| crystal | case | theory | remark | ΔE for filling V_O with ½F2 (q = 0 → +1, EF = E_CBM, negative if favorable) [eV] | ΔE for filling V_O with ½F2 (q = +2 → +1, EF = E_CBM, negative if favorable) [eV] |
|---|---|---|---|---|---|
| F_O defect in amorphous InGaZnO4 with a low mass density of 5.53 g cm⁻³ | O site with Ga–O = 1.91 Å and Zn–O = 2.01, 2.03, 2.19 Å before defect formation | HISS | a learned potential made the glass; not checked against measurements; one site in one model | -4.97 | -5.18 |